formula; system; theory; remark; calculated gap of the cell at Γ (before the molecule comes) [eV]; calculated gap of the cell at Γ (with the molecule beside it, before it reacts) [eV]; calculated gap of the cell at Γ (in the product) [eV]
a-SiO2; reaction Si-O + HF → Si-F + H-O of one molecule with one Si-O bond, attack on Si bonded to 4 O, cleaving one typical 1.63 Å bond to O that bridges 2 Si at 126°; r²SCAN+rVV10; a learned potential made the glass; 6.22; 6.19; 6.11